Within transition-state theory on PBEsol, an isolated Rh adatom on Rh(111) biaxially compressed by 1.5% (remark: not checked against measurements; only a scale, as the barrier is under 3 kT) is found to have a per-path rate constant for hopping in the lowest-barrier direction at 400 °C of 1.3e+11 s⁻¹.

Within transition-state theory on r²SCAN+rVV10, an individual Pt atom on the (110) surface of W (remark: this method missed its lab check on barriers) is found to have a per-path rate constant for hopping in the lowest-barrier direction at 25 °C of 7.8 s⁻¹, a per-path rate constant for hopping in the lowest-barrier direction at 100 °C of 1200 s⁻¹, a per-path rate constant for hopping in the lowest-barrier direction at 250 °C of 400000 s⁻¹ and a per-path rate constant for hopping in the lowest-barrier direction at 400 °C of 9.7e+06 s⁻¹.